* Ba2Pd3Ga in Pmm2, on the lattice of Ba2Au3Ga: DFT-r2SCAN density of states within about 0.2 eV of the Fermi level 0.443 states/eV per atom
* monoclinic Br3I3K2LiSc in Cm: DFT-r2SCAN density 3.694 g/cm³, mean distance to the nearest neighbour 2.887 Å, lattice constant a 10.40 Å, lattice constant b 11.97 Å, lattice constant c 7.484 Å, β of the conventional cell 133.6 °
* trigonal F6GaPbTl in P3: DSH calculated band gap 7.33 eV
* rhombohedral Al3AsInP3 in R3m: DFT-r2SCAN (remark: without LO-TO splitting) highest zone-center phonon 460 cm⁻¹
* orthorhombic CaIn2O4 in Cmcm, biaxial ε∥ = +1.5%, (100) plane: DFT-r2SCAN (remark: without LO-TO splitting) highest zone-center phonon 605 cm⁻¹
* Cu2HgSnSe3Te in Cm, -0.5% biaxial strain in the (010) plane: DFT-r2SCAN volume 25.9 Å³ per atom
* orthorhombic AlCo4GaGeIn in Pmm2: DFT-PBEsol energy of mixing from Co4AlIn2Ge and Co4AlGa2Ge in the Pmmm structure 3.081 meV/atom, Poisson's ratio (Hill average) 0.308, longitudinal speed of sound in a polycrystal 5.633 km/s, transverse speed of sound in a polycrystal 2.970 km/s, elastic Debye temperature 427.5 K
* rhombohedral AgI5Li4 in R3m: DFT-r2SCAN (remark: without LO-TO splitting) highest zone-center phonon 318 cm⁻¹
* tetragonal AlIn4N5 in I-4m2: PET-MAD-S 1.6 (machine-learned potential) lowest optical phonon at the zone centre (negative if imaginary) 84.67 cm⁻¹
* rhombohedral Al5AsSb4 in R3m: DFT-PBEsol electron effective mass 0.11 electron masses
* rhombohedral Ag3NbSeTe3 in R3m: PET-OMat-S (machine-learned potential) bulk modulus 42 GPa
* tetragonal Mo5NbW2 in I4/mmm: PET-OMAD-S (machine-learned potential) shear modulus (Hill average) 95.46 GPa, Young's modulus (Hill average) 254.7 GPa, elastic constant C11 419.1 GPa, elastic constant C12 174.2 GPa, elastic constant C13 174.6 GPa, elastic constant C33 420.4 GPa
* cubic AlCuRh2 in Fm-3m: DFT-HSE06 lowest optical phonon at the zone centre (negative if imaginary) 192.9 cm⁻¹
* Al4AsP3 in Pmm2: DFT-HSE06 formation energy -0.70 eV per atom
* chalcopyrite As2CdSn, +3% [110] uniaxial strain: r2SCAN+D3(BJ) energy relative to the unstrained cell 5.094 meV/atom, uniaxial stress, positive in tension 1.937 GPa
* monoclinic BaSSe3Sr5Te2 in Cm, -0.8% [100] uniaxial strain: DD-RSH-CAM calculated band gap 3.25 eV